Y₅Ir₂O₁₂ [C2/m, monoclinic], (11-2) slab, top layer O, then IrO₄, from the bulk band edges by r2SCAN -> electron affinity (EA) 4.44 eV
Mg₆Ge₂Si [Immm, orthorhombic], (001) slab, top layer Mg₂Ge, then Mg₂Si, from the bulk band edges by HSE06 -> electron affinity (EA) 3.57 eV
Cs₃SbS₃ [P2₁3, cubic], (100) slab, top layer S, then 2 Cs, from the bulk band edges by HSE06 -> electron affinity (EA) 0.69 eV
Ba2VSi2O8 [P4bm], (110) surface, ending in SiO over 2 O, from the bulk band edges by HSE06 -> electron affinity (EA) 2.15 eV
TlTbSe₂ [R-3m, rhombohedral], (10-110) slab, top layer Se, then TlTb, from the bulk band edges by r2SCAN+rVV10 (remark: 4f levels left out) -> electron affinity (EA) 3.10 eV
ordered Ga₀.₅Al₀.₅Sb [P-4m2, tetragonal], (100) slab, top layer GaSb, then AlSb, from the bulk band edges by r2SCAN+rVV10 -> electron affinity (EA) 4.14 eV
BaGaAlSe4 [P4/nbm], (210) surface, ending in BaSe (out of BaGaAlSe2) over Se, GaAlSe (out of BaGaAlSe2) and Se, from the bulk band edges by HSE06 -> electron affinity (EA) 2.24 eV
Ag2InGaSe4 [I-4], (110) surface, ending in Se over AgIn, from the bulk band edges by r2SCAN+rVV10 -> electron affinity (EA) 5.04 eV
trigonal elemental selenium, (01-11) slab, top layer a half layer of Se, then Se and Se, from the bulk band edges by HSE06 -> electron affinity (EA) 3.84 eV; vs lab value: Se (P3121): electron affinity = 4.23 eV (298 K)
BaBi₂F₈ [C2/m, monoclinic], (001) slab, top layer F, then 2 F, from the bulk band edges by HSE06 -> electron affinity (EA) 2.02 eV
Sr₃HfTi₂O₉ [P-3m1, trigonal], (01-11) slab, top layer HfTi₂O₆, then Sr₃O₃, from the bulk band edges by r2SCAN -> electron affinity (EA) 3.44 eV
SrCoF₅ [C2/c, monoclinic], (11-2) slab, top layer F, then F, F and Sr, from the bulk band edges by r2SCAN+U -> electron affinity (EA) 5.99 eV
AlPSe3S [P1], (001) surface, ending in half a plane of P over SeS, from the bulk band edges by r2SCAN+rVV10 -> electron affinity (EA) 4.58 eV
CaZnO2 [Pnma], (101) surface, ending in Zn over O, from the bulk band edges by HSE06 -> electron affinity (EA) 1.43 eV
ordered Ga₀.₅Al₀.₅N [Pmc2₁, orthorhombic], (100) slab, top layer GaN, then AlN, from the bulk band edges by HSE06 -> electron affinity (EA) 2.38 eV
Ca2CuO3 [Immm], (101) surface, ending in Ca over O, from the bulk band edges by HSE06 -> electron affinity (EA) -0.36 eV
Ba₂ErCl₇ [P2₁/c, monoclinic], (102) slab, top layer 2 Cl, then Cl, from the bulk band edges by HSE06 (remark: 4f levels left out) -> electron affinity (EA) 1.90 eV
monoclinic sodium metathioantimonite [C2/c, monoclinic], (001) slab, top layer NaSbS₂, then NaSbS₂, from the bulk band edges by HSE06 -> electron affinity (EA) 3.41 eV
triclinic dimagnesium diborate, (10-2) slab, top layer O, then O and Mg₂B₂O, from the bulk band edges by HSE06 -> electron affinity (EA) 0.53 eV
Sr₂Ag(AsO₄)₂ [C2/m, monoclinic], (310) slab, top layer 2 O, then O, from the bulk band edges by r2SCAN -> electron affinity (EA) 5.76 eV
BaPb2(CO3)2F2 [R-3m], (01-12) surface, ending in F over PbO and C, from the bulk band edges by r2SCAN+rVV10 -> electron affinity (EA) 1.85 eV
Ge8Se7S [P-1], (-112) surface, ending in Se3S over 4 Se, from the bulk band edges by HSE06 -> electron affinity (EA) 4.03 eV
ordered Sr₀.₂₅Ca₀.₇₅F₂ [Pm-3m, cubic], (221) slab, top layer a half layer of F, then 2 Ca, from the bulk band edges by r2SCAN -> electron affinity (EA) 0.31 eV
calcium difluoride [Fm-3m, cubic], (111) slab, top layer F, then Ca, from the bulk band edges by r2SCAN -> electron affinity (EA) 0.56 eV